Simulation summary

Compound, System, Method, Remark, Result
"amorphous WO3 with 4.1 OH per nm² (a model of tungsten's native oxide), carrying the product of O-H* + MoCp2H2 → O-MoH2(C5H5)* + CpH", "reaction MoH2(C5H5)* + H2 → MoH3(C5H5)* + H* (with that H on an atom that held the fragment), A = 1.46 nm² per cell", r2SCAN+rVV10, an unconfirmed saddle; one patch of a glass that a learned potential made, "qB(reacting O, TS) from Bader charge analysis -1.12 e; qB(reacting Mo, TS) from Bader charge analysis 1.71 e"
"Cu2O(100) with 5.6 bridging OH per nm² (a model of copper's native oxide), carrying the product of O-H* + Ru(EtCp)(dmpd) → O-Ru(EtCp)* + Hdmpd", "reaction Ru(EtCp)* + H2 → RuH(EtCp)* + H* (with that H on an atom that held the fragment), A = 1.43 nm² per cell", r2SCAN+rVV10, the precursor's own reaction is doubtful, "qB(reacting O, TS) from Bader charge analysis -1.06 e; qB(reacting Ru, TS) from Bader charge analysis 0.72 e"
(101) face of α-cristobalite (SiO2) bearing 4.9 single silanol groups per square nanometer, "reaction O-H* + RuCp2 → O-Ru(C5H5)* + CpH (RuCp2 = bis(cyclopentadienyl)ruthenium), A = 1.63 nm² per cell", r2SCAN+rVV10, -, "qB(reacting O, TS) from Bader charge analysis -1.57 e; qB(reacting H, TS) from Bader charge analysis 0.17 e; qB(reacting Ru, TS) from Bader charge analysis 0.79 e"
clean Co(0001) surface, "reaction [C4H10O3P]* + Ru(tmm)(CO)3 → [C4H10O3P]Ru(tmm)(CO)2* + CO (Ru(tmm)(CO)3 = tricarbonyl(trimethylenemethane)ruthenium) at a full inhibitor layer of butylphosphonic acid (bound by BuPO3H2 → PC4H10O3* + ½ H2; 5.4 per nm²), less one molecule per cell,, A = 1.47 nm² per cell", r2SCAN+rVV10, an unconfirmed saddle, "qB(reacting O, TS) from Bader charge analysis -1.47 e; qB(reacting Ru, TS) from Bader charge analysis 0.92 e; qB(reacting C, TS) from Bader charge analysis 0.48 e"
amorphous Al2O3 with 7.2 OH per nm², "reaction O-[C5H10F3Si]* + MoO2Cl2 → O-MoO2Cl* + [C5H10F3Si]Cl at a full inhibitor layer of (dimethylamino)dimethyl(3,3,3-trifluoropropyl)silane (bound by SiMe2(C2H4CF3)(NMe2) + H* → SiC5H10F3* + C2H7N; 1.8 per nm²), less one molecule per cell,, 1.11 nm² cell", r2SCAN+rVV10, one patch of a glass that a learned potential made; the slab has a lower form, "qB(reacting O, TS) from Bader charge analysis -1.44 e; qB(reacting Si, TS) from Bader charge analysis 2.92 e; qB(reacting Mo, TS) from Bader charge analysis 2.59 e; qB(reacting Cl, TS) from Bader charge analysis -0.65 e"
a-HfO2 with an OH site density of 6.7 sites/nm², "reaction [C2H3O2]* + HfCpCl3 → Cl* + [C2H3O2]Hf(C5H5)Cl2* (HfCpCl3 = trichloro(cyclopentadienyl)hafnium) at a full inhibitor layer of acetic acid (bound by AcOH + OH* → C2H3O2* + H2O; 6.7 per nm²), less one molecule per cell,, A = 1.19 nm² per cell", r2SCAN+rVV10, an unconfirmed saddle; one patch of a glass that a learned potential made; other bonds change too, "qB(reacting O, TS) from Bader charge analysis -1.32 e; qB(reacting Cl, TS) from Bader charge analysis -0.71 e"
"model of the native oxide film on cobalt, wurtzite CoO(0001) with bridging OH at a surface density of 5.7 nm⁻²", "reaction O-[C6H11]* + MoCl5 → O-MoCl4* + [C6H11]Cl* at a full inhibitor layer of 3-hexyne (bound by hexyne + H* → C6H11*; 2.8 per nm²), A = 1.40 nm² per cell", r2SCAN+rVV10, an unconfirmed saddle; other bonds change too, "qB(reacting O, TS) from Bader charge analysis -0.86 e; qB(reacting C, TS) from Bader charge analysis 0.15 e; qB(reacting Mo, TS) from Bader charge analysis 2.20 e; qB(reacting Cl, TS) from Bader charge analysis -0.23 e"
"disordered RuO2 layer on Ru(0001), with 3.8 OH per nm² (a model of ruthenium's native oxide)", "reaction [C4H11O3P]* + Ru(tmm)(CO)3 → [C4H11O3P]Ru(tmm)(CO)2* + CO (Ru(tmm)(CO)3 = tricarbonyl(trimethylenemethane)ruthenium) at a full inhibitor layer of butylphosphonic acid (bound by BuPO3H2 + OH* → PC4H10O3* + H2O; 3.8 per nm²), A = 1.57 nm² per cell", r2SCAN+rVV10, one patch of a glass that a learned potential made, "qB(reacting O, TS) from Bader charge analysis -1.48 e; qB(reacting Ru, TS) from Bader charge analysis 0.88 e; qB(reacting C, TS) from Bader charge analysis 1.17 e"
amorphous TiO2 with 4.1 OH per nm², "reaction O-[C3H9Si]* + TiCl4 → O-TiCl3* + [C3H9Si]Cl at a full inhibitor layer of (dimethylamino)trimethylsilane (bound by SiMe3(NMe2) + H* → SiC3H9* + C2H7N; 3.4 per nm²), 1.46 nm² cell", r2SCAN+rVV10, one patch of a glass that a learned potential made, "qB(reacting O, TS) from Bader charge analysis -1.22 e; qB(reacting Si, TS) from Bader charge analysis 2.92 e; qB(reacting Ti, TS) from Bader charge analysis 2.16 e; qB(reacting Cl, TS) from Bader charge analysis -0.66 e"
clean Cu(111) surface, "reaction [C2H3O2]* + Ru(chd)(CO)3 → [C2H3O2]Ru(chd)(CO)2* + CO (Ru(chd)(CO)3 = tricarbonyl(1,3-cyclohexadiene)ruthenium) at a full inhibitor layer of acetic acid (bound by AcOH → C2H3O2* + ½ H2; 6.7 per nm²), less one molecule per cell,, A = 1.48 nm² per cell", r2SCAN+rVV10, an unconfirmed saddle, "qB(reacting O, TS) from Bader charge analysis -1.24 e; qB(reacting Ru, TS) from Bader charge analysis 0.86 e; qB(reacting C, TS) from Bader charge analysis 1.11 e"
"hydroxylated hexagonal La2O3(0001), with 10.0 OH per nm²", "reaction Ru(tmm)(CO)3 → Ru(tmm)(CO)2* + CO (Ru(tmm)(CO)3 = tricarbonyl(trimethylenemethane)ruthenium) at a full inhibitor layer of aniline (bound by aniline + OH* → C6H6N* + H2O; 3.3 per nm²), less one molecule per cell,, 1.20 nm² cell", r2SCAN+rVV10, "the slab has a lower form; the surface has many forms, and lower ones may exist", "qB(reacting O, TS) from Bader charge analysis -1.29 e; qB(reacting Ru, TS) from Bader charge analysis 0.82 e; qB(reacting C, TS) from Bader charge analysis 1.17 e"
clean Pt(111) surface, "reaction C5H7O2* + H2O → Hacac + OH* at a full inhibitor layer of acetylacetone (enol) (bound by Hacac → C5H7O2* + ½ H2; 2.4 per nm²), A = 1.67 nm² per cell", r2SCAN+rVV10, -, "qB(reacting O, TS) from Bader charge analysis -1.05 e; qB(reacting H, TS) from Bader charge analysis 0.42 e"